DFT results

According to GGA-PBEsol, Sc₂BaO₄ (Fd-3m) has a calculated band gap of 3.13 eV.
According to a learned potential, on a structure that the potential relaxed and DFT didn't, CoLaN (P4₂/mmc) has a MLIP-relaxed volume (no DFT relaxation) of 16.36 Å^3/atom, a formation energy from a machine-learning potential on its own relaxed structure without DFT relaxation of -0.816 eV/atom and a machine-learned force field energy above the hull of competing phases (MLFF-optimised geometry, not optimised by DFT) of 151 meV atom⁻¹.
At the r²SCAN level, Sc₃O₅ (P1) shows an E_f of -3.51 eV/atom.
According to r²SCAN, NiCo₃La₂B₄ (C222) has a net magnetization of 0.00 μB/atom.
At the r2SCAN+rVV10 level, NiHfTe4 (P2/m) shows a mass per unit volume of 7.91 g/cc, a signed distance to the hull of all other phases (positive above) of 191 meV atom⁻¹, an E_coh of 4.02 eV/atom and a density of states at the Fermi level of 0.49 per eV per atom.
At the HSE level, TaCuCa₂O₆ (P2₁/c) shows a calculated band gap of 2.46 eV.
According to r2SCAN+rVV10, NbK₂Se₃ (C2/m) (remark: the magnetic order is undecided) has a net magnetization of 0.17 μB/atom.
According to r²SCAN, MoV₂Sr₃Ge₃ (Pmma) has a net magnetization of 0.00 μB/atom.
At the r²SCAN level, KTlBiF6 (Pmmm) shows an E_f of -2.50 eV/atom.
According to r²SCAN, Cu₄MgCa(100) (F-43m) has a work function of 3.67 eV.
According to r2SCAN+rVV10, Cu2SiO3(SeO3) (C2) has an E_f of -1.40 eV/atom.
At the r²SCAN level, AcZr5Ga3 (Immm) shows a mass per unit volume of 7.23 g/cc, a signed distance to the hull of all other phases (positive above) of 133 meV atom⁻¹ and an E_coh of 4.89 eV/atom.